Calculated properties

With RPBE//rev-vdW-DF2, we obtain for the reaction Ru(CH2CHCHCH2)(CO)3* → Ru(CH2CHCHCH2)(CO)2* + CO* on Ru(0001) (remark: this method puts whole depositions too far uphill) a reaction energy with each species adsorbed separately of -0.37 eV.

With DD-RSH-CAM, we obtain for a rhenium substitutional on indium (Re_In) in IGZO (ZnInGaO4) (space group R3m) an E_ZPL (hole capture, initial charge +1) of 2.27 eV, a structural relaxation energy after a defect of charge +1 captures a hole of 1.03 eV, an average vibrational quantum for hole capture by a center of charge +1 of 70 meV, a Huang–Rhys factor (lower bound) for hole capture in the +1 charge state of 14.7, a classical barrier for nonradiative hole capture in charge state +1 of 0.37 eV and a vertical emission energy for radiative hole capture by the +1 state of 1.24 eV.

Calculations on the reaction OH* + Hhfac → hfac* + H2O (Hhfac = hexafluoroacetylacetone (enol)) on amorphous HfO2 surface with an OH density of 6.7 nm⁻² (at a gas pressure of 10 Pa, in a 1.19 nm² simulation cell) with transition-state theory on optB88-vdW//r2SCAN+rVV10 (remark: not checked against measurements; one patch of a glass that a learned potential made; other bonds change too; with estimated vibrations) yield an Arrhenius desorption energy E_des of the gaseous product, T = 250 °C of 1.70 eV and a log10 k in s⁻¹ for the product desorption step at 250 °C of -1.2.

With HSE06+D3(BJ)//r2SCAN+rVV10, we obtain for Ir_4 on clean rutile TiO2(110) (unreacted with the surface) (remark: the same calculation in r2SCAN+rVV10 missed its lab check; depends on the slab's thickness) an energy of the heaped or upright form less the flat-lying form of -0.04 eV.